Task: estimate the rev-vdW-DF2 result for the reaction Ru(MeCp)* → Ru* + (MeCp)* on Ru(0001) (remark: this method missed its lab check; DFT didn't follow the whole path).
Answer: transition-state energy relative to the adsorbed reactant 0.76 eV

Q: What does optB88-vdW//rev-vdW-DF2 give for the step Al(acac)_ad → Al_ad + acac_ad on the Mo(111) slab (acac: acetylacetonate) (remark: the same calculation in rev-vdW-DF2 missed its lab check; DFT didn't follow the whole path)?
A: The transition-state energy relative to the adsorbed reactant is 0.81 eV.

Task: estimate the RPBE//rev-vdW-DF2 result for NH* → H* + N* on F-precovered Rh(111) (13.9 F/nm²) (surface cell area 1.01 nm²).
Answer: transition-state energy relative to the adsorbed reactant 2.09 eV and ΔETS relative to the clean surface (gas-phase reference for both) 2.85 eV